First-principles data

With LDA, we obtain for Ag8Al3 (C2/m) a DOS near E_F (about ±0.4 eV) of 0.268 states/eV per atom. With MS-PBEl, we obtain for a neutral V(Te) center (site 3 of 3) in a sheet of Ta2Te3 (cell size N_atoms = 30) a DOS near E_F (about ±0.4 eV) of 0.417 states/eV per atom. With r2SCAN, we obtain for L12 Fe3Ga (Pm-3m) a DOS near E_F (about ±0.4 eV) of 0.419 states/eV per atom, an electron spin polarization in an energy window around E_F of -47.68 % and a maximum site-projected spin moment of 2.511 Bohr magnetons. In the lab, Fe3Ga (Fm-3m) shows an ordered moment of 2.18 μB (for Fe, 298 K, site D). Calculations on a Li(Ga) center in SrMgZnGa2 (I-4m2) (1/10 substitution) with HSE06 yield a DOS near E_F (about ±0.4 eV) of 0.395 states/eV per atom. With N12, we obtain for a neutral V(Si) center (site 3 of 4) in Ti3Mo2Si3 (Amm2) (cell size N_atoms = 32) a DOS near E_F (about ±0.4 eV) of 0.826 states/eV per atom. Calculations on Sn substituting for Au in purple plague (AuAl2) (Fm-3m) (12.5% Sn) with rev-vdW-DF2 yield a DOS near E_F (about ±0.4 eV) of 0.250 states/eV per atom. Calculations on β-CuSe with r2SCAN yield a DOS near E_F (about ±0.4 eV) of 0.405 states/eV per atom. With r2SCAN+SOC, we obtain for a Cd(Cu) center in Cu3Sn (P6_3/mmc) (1/18 substitution) a DOS near E_F (about ±0.4 eV) of 0.241 states/eV per atom.